Calculated properties

tetragonal ordered W0.5Mo2.5Al in P-4m2, no. 115, neutral Mo on the Al site (Mo_Al), 32-atom cell by DFT (r2SCAN) => average nearest-neighbor outward relaxation at the defect site 0.014 Å, maximum host-atom displacement Δr_max 0.022 Å